hybrid DFT (HSE06) predicts that monoclinic Pb4SSeTe2 (C2/m) has a unit-cell parameter a of 7.699 angstrom, a lattice parameter b of 4.446 angstrom, a lattice parameter c of 14.75 angstrom, a density ρ of 7.983 g/cm³, a mean nearest-neighbour distance of 3.103 angstrom and an average distance d_avg from Se to the 6 nearest atoms of 3.096 angstrom.

DFT (r2SCAN) predicts that tetragonal CLa5S4(110) surface (I4/m) (film thickness 12.9 Å) has a mean nearest-neighbour distance of 2.759 angstrom, a film thickness (nucleus to nucleus) of 11.63 angstrom and a minimum interatomic distance of 2.407 angstrom.

N12 gives tetragonal Ba4ClSbTe2(100) surface (I4/mmm) (film thickness 3.4 Å) a calculated band-gap energy of 0.82 eV.

HISS predicts that monoclinic AsMo2S2(010) surface (P2_1/m) (film thickness 9.5 Å) has a calculated band-gap energy of 0.00 eV.